Computed values

At the DFT (LDA) level, polar orthorhombic (Pca21) ZrO2 with In on 6.25% of the cation sites and compensating vacancies on 1.56% of the O sites ((111) film with εxx = εyy = -2% in the film plane, one quasirandom Zr30In2O63 supercell, monodomain, index 1 for the long axis, index 3 for the polarization direction relative to fluorite) (remark: not checked against measurements) shows a piezoelectric stress constant e33 of -2.12 C/m2, a piezoelectric stress constant e31 of -0.73 C/m2, a piezoelectric stress constant e32 of -1.71 C/m2, a piezoelectric stress constant e15 of 0.01 C/m2 and a piezoelectric stress constant e24 of 0.82 C/m2.
At the r2SCAN+rVV10 level, wurtzite AlN alloyed with B at 12.5% of the cation sites (zero stress, single Al42B6N48 SQS, monodomain state) (remark: not checked against measurements) shows a piezoelectric stress constant e33 of 1.28 C/m2, a piezoelectric stress constant e31 of -0.49 C/m2, a piezoelectric stress constant e15 of -0.17 C/m2 and an effective piezoelectric stress coefficient e31,f of a clamped film of -0.85 C/m2.
According to DFT-r2SCAN, AlN (wurtzite), Li content 8.33% and Ti content 16.7% of cation sites (zero stress, single Al36Ti8Li4N48 SQS, monodomain state) (remark: not checked against measurements) has a piezoelectric stress constant e33 of 1.89 C/m2, a piezoelectric stress constant e31 of -0.50 C/m2, a piezoelectric stress constant e15 of -0.20 C/m2 and an effective piezoelectric stress coefficient e31,f of a clamped film of -1.31 C/m2.
At the DFT-r2SCAN level, wurtzite ZnO with 6.25% uncompensated vacancies on the oxygen sublattice (no applied stress or strain, Zn48O45 cell, mono-domain) (remark: not checked against measurements) shows a piezoelectric stress constant e33 of 1.12 C/m2, a piezoelectric stress constant e31 of -0.51 C/m2, a piezoelectric stress constant e15 of -0.39 C/m2 and an effective piezoelectric stress coefficient e31,f of a clamped film of -1.04 C/m2.
At the DFT-r2SCAN level, substoichiometric polar Pca2_1 ZrO2 with uncompensated oxygen vacancies occupying 1.56% of the O sublattice ((111) layer strained 0% along both in-plane axes, Zr32O63 cell, single ferroelectric domain, long axis labeled 1, polarized along axis 3 relative to the fluorite structure) (remark: not checked against measurements) shows a piezoelectric stress constant e33 of -1.64 C/m2, a piezoelectric stress constant e31 of -1.80 C/m2, a piezoelectric stress constant e32 of -1.86 C/m2, a piezoelectric stress constant e15 of -0.27 C/m2 and a piezoelectric stress constant e24 of 0.73 C/m2.
At the DFT-PBEsol level, polar orthorhombic HfO2 doped with 6.25% Si (cation-site basis), dopant-ordered by filling adjacent cation planes perpendicular to the Pca2_1 c axis in turn (zero external stress, Hf30Si2O64 periodic cell, one domain, index 1 for the long axis and 3 for the polar axis, pointing along P relative to fluorite) (remark: not checked against measurements) shows a piezoelectric stress constant e33 of -1.29 C/m2, a piezoelectric stress constant e31 of -1.98 C/m2, a piezoelectric stress constant e32 of -1.28 C/m2, a piezoelectric stress constant e15 of -0.34 C/m2 and a piezoelectric stress constant e24 of 0.59 C/m2.
At the DFT (LDA) level, wurtzite Ga0.75Sc0.25N alloyed with In at 4.17% of the cation sites (zero stress, single Ga34Sc12In2N48 SQS, monodomain state) (remark: not checked against measurements) shows a piezoelectric stress constant e33 of 1.58 C/m2, a piezoelectric stress constant e31 of -0.56 C/m2, a piezoelectric stress constant e15 of -0.30 C/m2 and an effective piezoelectric stress coefficient e31,f of a clamped film of -1.30 C/m2.
At the r2SCAN+rVV10 level, wurtzite GaN with Zn on 12.5% of the cation sites and Sn on 12.5% of the cation sites (stress-free, one quasi-random Ga36Zn6Sn6N48 cell, single domain) (remark: not checked against measurements) shows a piezoelectric stress constant e33 of 0.93 C/m2, a piezoelectric stress constant e31 of -0.49 C/m2, a piezoelectric stress constant e15 of -0.33 C/m2 and an effective piezoelectric stress coefficient e31,f of a clamped film of -0.75 C/m2.
At the DFT-HSE06 level, Pca2₁ ZrO2 with Lu on 6.25% and Nb on 6.25% of the cation sites (unstressed, one Zr28Lu2Nb2O64 special quasi-random structure, single-domain, long axis labelled 1, positive 3 along the polarization relative to the fluorite parent phase) (remark: not checked against measurements) shows a piezoelectric stress constant e33 of -1.45 C/m2, a piezoelectric stress constant e31 of -2.30 C/m2, a piezoelectric stress constant e32 of -1.87 C/m2, a piezoelectric stress constant e15 of -0.36 C/m2 and a piezoelectric stress constant e24 of 0.70 C/m2.
At the DFT-r2SCAN level, polar orthorhombic (Pca21) HfO2 with Lu on 18.8% of the cation sites and compensating vacancies on 4.69% of the O sites (unstressed, one Hf26Lu6O61 special quasi-random structure, single-domain, long axis labelled 1, positive 3 along the polarization relative to the fluorite parent phase) (remark: not checked against measurements; the polar phase is strongly distorted; a more distorted form of the stress-free polar phase is lower) shows a piezoelectric stress constant e33 of 0.15 C/m2, a piezoelectric stress constant e31 of 0.58 C/m2, a piezoelectric stress constant e32 of -0.18 C/m2, a piezoelectric stress constant e15 of 0.29 C/m2 and a piezoelectric stress constant e24 of 0.79 C/m2.
At the r2SCAN+rVV10 level, wurtzite AlN alloyed with Er at 4.17% of the cation sites (zero stress, single Al46Er2N48 SQS, monodomain state) (remark: not checked against measurements) shows a piezoelectric stress constant e33 of 1.57 C/m2, a piezoelectric stress constant e31 of -0.62 C/m2, a piezoelectric stress constant e15 of -0.33 C/m2 and an effective piezoelectric stress coefficient e31,f of a clamped film of -1.11 C/m2.
According to DFT-HSE06, B-doped wurtzite AlN (16.7% of cations replaced), dopants in full columns along [0001] (no applied stress or strain, Al40B8N48 cell, mono-domain) (remark: not checked against measurements) has a piezoelectric stress constant e33 of 1.52 C/m2, a piezoelectric stress constant e31 of -0.56 C/m2, a piezoelectric stress constant e15 of -0.22 C/m2 and an effective piezoelectric stress coefficient e31,f of a clamped film of -1.04 C/m2.